HSE06 ΔSCF predicts that an added P atom (bonded to 3 N at 1.70 to 1.76 Å; 2.1 Å into the amorphous Si3N4 from the interface) at a Si dangling bond (backed by three N) with P in place of the Si (charge 0; 2.1 Å into the amorphous Si3N4 from the interface) in a stack of Si3N4 capped with SiO2 (remark: atoms' shifts narrowly missed their lab check; one small model of the interface) has a core-level P 2p3/2 binding energy (from the valence band maximum of amorphous Si3N4, calibrated to one measured line) of 130.20 eV.